Calculated properties

Au16CrY15 (Fm-3m) by DFT-r2SCAN -> G-modulus 30 GPa, Young's modulus 81 GPa
copper(II) hypophosphite (P21/c) by r2SCAN+rVV10 -> G-modulus 14 GPa, Young's modulus 34 GPa
Fe7Ge3 (C2/m) by DFT-r2SCAN -> G-modulus 53 GPa, Young's modulus 142 GPa
Pt4Sr2P3 (I-4m2) by DFT-r2SCAN -> G-modulus 36 GPa, Young's modulus 99 GPa
BeGeN2 (C222) by DFT-r2SCAN -> G-modulus 156 GPa, Young's modulus 375 GPa
Ga3Ni12Hf (Im-3m) by DFT-r2SCAN -> G-modulus 87 GPa, Young's modulus 228 GPa
yttrium zirconate pyrochlore by DFT-r2SCAN -> G-modulus 97 GPa, Young's modulus 245 GPa
WTiSi (P-62m) by DFT-r2SCAN -> G-modulus 94 GPa, Young's modulus 246 GPa
NdGaTe2 (P21/m) by r2SCAN+rVV10 -> G-modulus 36 GPa, Young's modulus 89 GPa
PdK2S2 (Immm) by r2SCAN+rVV10 -> G-modulus 22 GPa, Young's modulus 55 GPa
GaRhY (Pnma) by DFT-r2SCAN -> G-modulus 29 GPa, Young's modulus 82 GPa
AlTiAu2 (Fm-3m) by DFT-r2SCAN -> G-modulus 26 GPa, Young's modulus 73 GPa
Au3Mg5 (I4/mcm) by DFT-r2SCAN -> G-modulus 32 GPa, Young's modulus 85 GPa
KNF5 (P-1) by DFT-r2SCAN -> G-modulus 4 GPa, Young's modulus 10 GPa
ScRhGe (Pnma) by DFT-r2SCAN -> G-modulus 66 GPa, Young's modulus 173 GPa
Zr4HfN6 (C2/m) by DFT-PBEsol -> G-modulus 152 GPa, Young's modulus 372 GPa
CaK4F6 (R-3c) by DFT-r2SCAN -> G-modulus 16 GPa, Young's modulus 40 GPa
PbTi2C (P63/mmc) by DFT-r2SCAN -> G-modulus 81 GPa, Young's modulus 201 GPa
TiTc (Pm-3m) by DFT-r2SCAN -> G-modulus 73 GPa, Young's modulus 196 GPa
Zr3CuO (Cmcm) by DFT-r2SCAN -> G-modulus 70 GPa, Young's modulus 181 GPa
Al8Cu4Lu (I4/mmm) by DFT-r2SCAN -> G-modulus 73 GPa, Young's modulus 181 GPa
AlTcGe (I4mm) by DFT-r2SCAN -> G-modulus 150 GPa, Young's modulus 356 GPa
GeMoO2 (R-3m) by r2SCAN+rVV10 -> G-modulus 84 GPa, Young's modulus 214 GPa
ZrHf7Mg16O32 (C2/m) by DFT-r2SCAN -> G-modulus 65 GPa, Young's modulus 168 GPa
Nb3MnO6 (C2/m) by DFT-r2SCAN -> G-modulus 83 GPa, Young's modulus 218 GPa
Bi2Pb2La (Cmcm) by r2SCAN+rVV10 -> G-modulus 16 GPa, Young's modulus 43 GPa
NbHf4N5 (I4/m) by DFT-r2SCAN -> G-modulus 161 GPa, Young's modulus 406 GPa
CoCuP2O7 (P1) by r2SCAN+U -> G-modulus 38 GPa, Young's modulus 101 GPa
Fe15Ti16Zr (Fm-3m) by DFT-r2SCAN -> G-modulus 58 GPa, Young's modulus 148 GPa
CdKB3O6 (C2/c) by DFT-r2SCAN -> G-modulus 12 GPa, Young's modulus 34 GPa
Ir2La4Cl (R-3m) by r2SCAN+D4 -> G-modulus 15 GPa, Young's modulus 40 GPa
Bi4PdPr2 (P-4m2) by r2SCAN+rVV10 -> G-modulus 26 GPa, Young's modulus 70 GPa